In6P5As (C222, orthorhombic), (001) in-plane biaxial strain of -0.8% | LDA (remark: doubtful: the gap is so narrow that the bands may be crossed or inverted) | theoretical VBM–CBM gap: 0.08 eV
indium aluminum antimonide (InAl2Sb3) (P3m1, trigonal), uniaxial [1-100] strain of +1.5% | PBE0 | theoretical VBM–CBM gap: 1.65 eV
hafnium silicate (F-43m, cubic), (111) in-plane biaxial strain of +1% | HSE06@PBE | theoretical VBM–CBM gap: 6.34 eV [experiment: unstrained HfSiO4 (amorphous): band gap = 6.0 eV]
Al4P3As (Pm, monoclinic) | HSE06@PBE | theoretical VBM–CBM gap: 2.14 eV
sodium lithium niobium oxide (NaLiNb2O6) (R3, rhombohedral) | vdW-DF-C09 | theoretical VBM–CBM gap: 2.96 eV
BiSbSe3, 2D sheet | HSE06 | theoretical VBM–CBM gap: 1.10 eV
InAl3B2N6 (Cm, monoclinic), in the GaAl3B2N6 lattice | LDA | theoretical VBM–CBM gap: 1.29 eV
CoAl2 intermetallic (Cmmm, orthorhombic), pressure: 5 GPa | LDA | theoretical VBM–CBM gap: 0.00 eV
magnesium thallium hydride (MgTlH3) (Pm-3m, cubic), (110) in-plane biaxial strain of +3% | HSE06@PBE | theoretical VBM–CBM gap: 1.37 eV
yttrium tantalate (P-4m2, tetragonal) | GW (G0W0 from PBE) | theoretical VBM–CBM gap: 3.83 eV [experiment: YTaO4 (phase not stated): optical gap = 5.0 eV (luminescence excitation spectrum)]
zinc metastannate (R3c, rhombohedral), (0001) in-plane biaxial strain of -3.6% | PBE0@PBE | theoretical VBM–CBM gap: 3.66 eV [experiment: unstrained ZnSnO3 (R3c): band gap = 3.4 eV]
B1 chromium nitride | PBEsol (remark: not the ground state) | theoretical VBM–CBM gap: 0.00 eV